At the r2SCAN with HSE06 band edges level, a Zn vacancy (V(Zn)) in ZnBeGe2N4 [I-4, no. 82] (host decomposition products as atomic reservoirs) shows a defect formation enthalpy with the Fermi energy at midgap of 4.35 eV.
According to r2SCAN with HSE06 band edges, H at an interstitial site (H(i)) in HfTi3O8 [P-1, no. 2] (at the chemical potential limit most favorable to the defect) has a defect formation enthalpy with the Fermi energy at midgap of 0.25 eV.
According to r2SCAN with HSE06 band edges, H at an interstitial site (H(i)) in cadmium germanium nitride [I-42d, no. 122] (at the chemical potential limit most favorable to the defect) has a defect formation enthalpy with the Fermi energy at midgap of 0.38 eV.
At the r2SCAN with HSE06 band edges level, a substitutional Li impurity at the Zn site (Li(Zn)) in Zn8TeSe7 [F-43m, no. 216] (Wyckoff position 16e (0.62, 0.62, 0.62), at the chemical potential limit most favorable to the defect) shows a defect formation enthalpy with the Fermi energy at midgap of 0.08 eV.
According to r2SCAN with HSE06 band edges, a substitutional N impurity at the P site (N(P)) in Ag3Sn2Si3P6 [I-43m, no. 217] (at the chemical potential limit most favorable to the defect) has a defect formation enthalpy with the Fermi energy at midgap of 1.88 eV.
At the r2SCAN with HSE06 band edges level, H at an interstitial site (H(i)) in delafossite copper aluminum oxide [R-3m, no. 166] (at the chemical potential limit most favorable to the defect) shows a defect formation enthalpy with the Fermi energy at midgap of 1.84 eV.
At the r2SCAN+rVV10 with HSE06 band edges level, a substitutional N impurity at the O site (N(O)) in BaSn2O2(OH)2 [P2_1/m, no. 11] (2e site (0.79, 0.25, 0.71), in equilibrium with the decomposition products of the host) (remark: further charges may be stable) shows a defect formation enthalpy with the Fermi energy at midgap of 1.44 eV.
At the r2SCAN with HSE06 band edges level, a substitutional N impurity at the As site (N(As)) in AuGeAs [C2, no. 5] (at the chemical potential limit most favorable to the defect) shows a defect formation enthalpy with the Fermi energy at midgap of 2.93 eV.
At the r2SCAN with HSE06 band edges level, Mg on Dy's site in DyOF [R-3m] (in the growth that favours it most) (remark: further charges may be stable) shows a defect formation enthalpy with the Fermi energy at midgap of 0.46 eV.
According to r2SCAN with HSE06 band edges, Mg on Li's site in K2LiAlH6 [R-3m] (in equilibrium with the phases into which the crystal would decompose) has a defect formation enthalpy with the Fermi energy at midgap of 0.21 eV.
According to r2SCAN with HSE06 band edges, a Se vacancy (V(Se)) in Nb2Pd3Se8 [Pbam, no. 55] (Wyck. 4h, x/a = 0.07, y/b = 0.38, z/c = 0.5, allowed chemical potentials that minimize the defect's E_f) has a defect formation enthalpy with the Fermi energy at midgap of 1.33 eV.
According to r2SCAN with HSE06 band edges, H at an interstitial site (H(i)) in anhydrite (calcium sulfate) (at the chemical potential limit most favorable to the defect) has a defect formation enthalpy with the Fermi energy at midgap of 2.30 eV.
According to r2SCAN with HSE06 band edges, a substitutional N impurity at the C site (N(C)) in Al3BC3 [P6_3cm, no. 185] (growth environment most conducive to this defect, lattice site 6c (0.33, 0, 0.02)) has a defect formation enthalpy with the Fermi energy at midgap of 0.55 eV.
According to r2SCAN with HSE06 band edges, Zn on Sc's site in KSc2F7 [Cmmm] (in the growth that favours it most) (remark: further charges may be stable) has a defect formation enthalpy with the Fermi energy at midgap of -0.60 eV.
At the r2SCAN with HSE06 band edges level, Cr on Al's site in YAG (Y3Al5O12) [Ia-3d] (site 16a at 0 0 0, in the growth that favours it most) shows a defect formation enthalpy with the Fermi energy at midgap of 0.06 eV.
According to r2SCAN with HSE06 band edges, a substitutional F impurity at the Se site (F(Se)) in Cu2CdSiSeS3 [Cm, no. 8] (at the chemical potential limit most favorable to the defect) has a defect formation enthalpy with the Fermi energy at midgap of 1.30 eV.